First-principles data

## Ti₂Rh₂BiAs (P4̄m2, #115)
HSE06 results
C13: 127.4 GPa
C33: 226.9 GPa
C44: 60.30 GPa
Poisson's ratio (Hill): 0.341
longitudinal wave velocity of the polycrystalline aggregate: 5.141 km/s
speed of sound (shear waves, polycrystal): 2.524 km/s

## ordered Mg₀.₃₇₅Cd₀.₁₂₅Zn₀.₅Te (P3m1, #156)
PBEsol results
C13: 27.50 GPa
C33: 77.47 GPa
C44: 13.06 GPa
Poisson's ratio (Hill): 0.330
longitudinal wave velocity of the polycrystalline aggregate: 3.596 km/s
speed of sound (shear waves, polycrystal): 1.810 km/s